Simulation summary

formula  space group  theory  result
SrZnSbI  R-3m  r²SCAN+rVV10  Zn 3d orbital occupancy per atom 10; band center ε_3d − E_VBM of occupied Zn states -7.31 eV; Sb 5s orbital occupancy per atom 1.8; band center ε_5s − E_VBM of occupied Sb states -9.26 eV; Sb 5p orbital occupancy per atom 4.7; band center ε_5p − E_VBM of occupied Sb states -2.28 eV
barium lanthanum manganese selenide (BaLaMnSe₄)  Cmcm, #63  r²SCAN+rVV10  manganese 3d band centre (filled states only, Fermi level at zero) -3.62 eV; Se 4p orbital occupancy per atom 4.9; selenium 4p band centre (filled states only, Fermi level at zero) -2.58 eV
thallium manganese fluoride (Tl₂MnF₅)  P4/mmm, #123  DFT-HSE06  computed E_g (direct) 3.94 eV; computed E_g (with SOC) 3.72 eV
Co-Pd compound Co₂Pd₃  R3̄m, #166  DFT-r2SCAN  modulus of elasticity in shear 68.5 GPa; Young's modulus 182 GPa; Poisson coefficient 0.33; crystallographic density D_x 10.8 g cm⁻³; bulk modulus (K) 176 GPa; universal anisotropy index A^U 0.89
Ca-Au-In compound Ca₂Au₃In₆  P6̄2m, #189  DFT-r2SCAN  Ca-3d N(E_F) per eV per Ca atom 0.25; Au-5d N(E_F) per eV per Au atom 0.056; In-5s N(E_F) per eV per In atom 0.057; In-5p N(E_F) per eV per In atom 0.35
Y2ScZnO  P4/mmm  DFT-r2SCAN  abs(C_Q) for O 0.191 MHz; highest ν_NQR(O) 0.057 MHz
W-Ir-Pt compound W₂IrPt  Pmm2, #25  DFT-r2SCAN  total DOS at the Fermi energy calculated with SOC 0.45 per eV per atom; cohesion energy calculated with SO coupling 6.96 eV atom⁻¹
holmium aluminum germanide (Ho₂Al₃Ge₄)  Cmce, #64  DFT-r2SCAN  elastic stiffness C44 61.8 GPa; elastic stiffness C55 43.4 GPa; elastic stiffness C66 48.4 GPa